Computed values

| Formula | Theory | Result |
|---|---|---|
| bilayer with PtSeS on top of BiOBr | r2SCAN+rVV10 with HSE06 band edges | conduction band offset ΔEc (positive if lower in BiOBr) 0.309 eV |
| bilayer with BiBrTe on top of WSe₂ | r2SCAN+rVV10 with HSE06 band edges | conduction band offset ΔEc (positive if lower in WSe₂) -1.085 eV |
| bilayer with In2Se3-tet on top of Bi₂Te₃ | r2SCAN+rVV10 with HSE06 band edges | conduction band offset ΔEc (positive if lower in Bi₂Te₃) 1.139 eV |
| bilayer with BiClTe on top of GaS | r2SCAN+rVV10 with HSE06 band edges | conduction band offset ΔEc (positive if lower in GaS) -1.015 eV |
| bilayer with PbBi₂Te₄ on top of Bi₂Te₂S | r2SCAN+rVV10 with HSE06 band edges | conduction band offset ΔEc (positive if lower in Bi₂Te₂S) -0.090 eV |
| bilayer with PbI₂ on top of Mo₀.₂₅W₀.₇₅S₂ | r2SCAN+rVV10 with HSE06 band edges | conduction band offset ΔEc (positive if lower in Mo₀.₂₅W₀.₇₅S₂) -0.412 eV |
| bilayer with GaSe on top of PbBi₂Te₄ | r2SCAN+rVV10 with HSE06 band edges | conduction band offset ΔEc (positive if lower in PbBi₂Te₄) 1.706 eV |
| PbI2 on HfS2 | r2SCAN+rVV10 with HSE06 band edges | conduction band offset ΔEc (positive if lower in HfS₂) 0.546 eV |
| bilayer with SbI₃ on top of GeBi₂Te₄ | r2SCAN+rVV10 with HSE06 band edges | conduction band offset ΔEc (positive if lower in GeBi₂Te₄) 0.761 eV |